- LaYRu4 (F-43m), Pt substituting for Ru, 1 in 16: PET-OMat-S (machine-learned potential) substitution energy E_sub -1.56 eV
- HgCd3S2Te2 (P3m1): PBEsol softest optical mode frequency at q = 0 (negative if unstable) 18.94 cm^-1
- D88 Zr5Si3, point defect Cd(Si), 1 out of 12: r²SCAN substitution energy E_sub 2.51 eV
- wurtz-stannite CZSiS, point defect Re(Si), 1 out of 4: MACE-MPA-0 (machine-learned potential) substitution energy E_sub 2.42 eV
- AlAuTa2 (110) (P4/mmm), 6.0 Å thick: HSE06 theoretical bandgap 0.00 eV
- Ni3Ta (Pm-3n), point defect Ti(Ta), 1 out of 8: HSEsol N(E) within ~0.4 eV of EF 0.546 states/eV per atom
- La3NTeSe (P21/m): HSE06 theoretical bandgap 0.00 eV
- Bi2STeCl2 (P3m1), point defect Sb(Te), doped with 25% antimony: GAM (remark: doubtful: the moment doesn't fit the electron count, so bands are partly filled on this k-mesh) total spin moment ms of the cell 0.556 μB, maximum local spin moment 0.109 μB
- NbTa2VC4 (11-20) (R-3m), 6.2 Å thick: r²SCAN surface energy per unit area 3.34 J/m2
- Hf8C4N3 (C2/m), point defect Nb(Hf) (next to 4 C and 1 N), 1 out of 16: r2SCAN+SOC (remark: doubtful: it includes the strain energy of another functional's geometry) substitution energy E_sub 0.70 eV
- InPtF6 (P-1), neutral point defect V(F) (site 1 of 3), 32-atom simulation cell: HSE06 (remark: doubtful: the average over energy may be far from the value at the Fermi level itself, and can even change the other way) N(E) within ~0.4 eV of EF 0.110 states/eV per atom
- ZnTi8 (001) (I4/mmm), 7.8 Å thick: WC N(E) within ~0.2 eV of EF 1.345 states/eV per atom